Re atom adsorbed on divacancy-defective free-standing graphene
functional: HSE06+rVV10 on r²SCAN+rVV10 geometries
remark: the same calculation in r2SCAN+rVV10 missed its lab check
energy of the lowest-energy site referenced to the adatom on the pristine sheet: -8.17 eV
energy change from an adatom on the pristine sheet to the transition state for crossing the sheet: -6.69 eV